{"formula": "cubic Laves phase PbAu2", "xc": "r2SCAN", "density of states at the Fermi level [per eV per atom]": 0.18}
{"formula": "Ga3Zn5Mg2", "sg": "Ibam, #72", "xc": "r2SCAN", "density of states at the Fermi level [per eV per atom]": 0.20}